DFT results

With GGA-PBEsol, we obtain for tetragonal intermetallic Hf3TiMo2Pt2 (I4mm, No. 107) a mean atomic volume of 17 Å^3/atom. Calculations on cubic thallium vanadium fluoride Tl2VF6 (Fm-3m, No. 225) (uniaxial strain ∥ [111]: -0.8%) with optB88-vdW (remark: doubtful: the average over energy may be far from the value at the Fermi level itself, and can even change the other way) yield an electronic DOS in a window of about ±0.2 eV centered on the Fermi energy of 0.873 states/eV per atom. With vdW-DF-C09, we obtain for rhombohedral HGaO2 (R3m, No. 160) a calculated band-gap energy of 3.7 eV. Experimentally, HGaO2 (α, Pnma) has an optical gap of 5.27 eV (direct allowed transition, sol-gel dip-coated film on quartz, UV-VIS absorption). With HSE12s, we obtain for tetragonal ordered Mo2.5W0.5Co (P-4m2, No. 115) a total magnetic moment per atom of 0.7 μ_B/atom.